First-principles data

ScSbSeTe2 (C2/m), neutral Te vacancy (next to 3 Sb), 30-atom cell; rev-vdW-DF2; near-Fermi-level density of states (DOS, window half-width ≈ 0.4 eV): 0.228 states/eV per atom
TiV₃(110) surface (No. 63), 9.9-Å-thick slab; HSE06; near-Fermi-level density of states (DOS, window half-width ≈ 0.2 eV): 0.817 states/eV per atom
ZrS2 (R-3m), sheet, 1 layer; r2SCAN+D3(BJ); conduction-band effective mass: 0.53 m₀
VW5Mo6 (Immm), Nb substituting for Mo (next to 2 V and 6 W), 1 in 12; HSE06; energy of substitution: -0.04 eV
Sr₂ZrMnO₆ (No. 225), strontium-site lanthanum, on 1 of 8 sublattice sites; r2SCAN-L (remark: not the ground state); theoretical maximum gap around the Fermi energy: 1.757 eV; theoretical energy separation between the highest filled and lowest empty states: 0.000 eV
WCr2 (Fd-3m); PBEsol+DMFT; maximum PM-phase persistent d-shell moment: 0.246 μB; maximum short-time (τ = 0) d-shell moment: 1.940 μB
TiWCoRu5Al4 (Pmm2); PBEsol; near-Fermi-level density of states (DOS, window half-width ≈ 0.4 eV): 0.411 states/eV per atom; largest on-site spin moment: 0.126 μB; ΔE_mix vs. Pmmm TiWRu₆Al₄ and Pmmm TiWCo₆Al₄: -4.581 meV/atom
ordered ZnGe₀.₅Si₀.₅N₂ (No. 82), germanium-site tin, on 1 of 4 sublattice sites; PBEsol; energy of substitution: 1.33 eV
ordered Ba₂AsCl₀.₅I₀.₅ (No. 10), neutral native arsenic interstitial, 32-atom supercell, elemental reference states; r2SCAN+rVV10; ΔE_f: 1.00 eV
GaBNP, neutral gallium vacancy defect in a sheet, 32-site supercell; PBEsol (remark: doubtful); E_vac − E_F: 5.54 eV
NbRhPtPd (No. 119); HSE06; formation energy from the elements: -0.69 eV per atom
NaIBr₂ (No. 194); HSE06; theoretical VBM–CBM gap: 2.35 eV
ordered Ta₀.₅Nb₀.₅W₂(11-20) surface (No. 164), 9.0-Å-thick slab; optPBE-vdW (remark: doubtful: it includes the strain energy of another functional's geometry); surface energy per unit area: 3.02 J m⁻²
Hf4Zr2C3N3 (Pmm2), neutral Hf vacancy (site 3 of 4), 24-atom cell; LDA; near-Fermi-level density of states (DOS, window half-width ≈ 0.4 eV): 0.196 states/eV per atom
TiGa2F8 (C2/m), (010) surface, 3.4 Å film; r2SCAN+SOC (remark: doubtful: it includes the strain energy of another functional's geometry); surface energy per unit area: 0.79 J m⁻²
Rb₃O₄F(110) surface (No. 139), 11.4-Å-thick slab; LDA; E_vac − E_F: 3.88 eV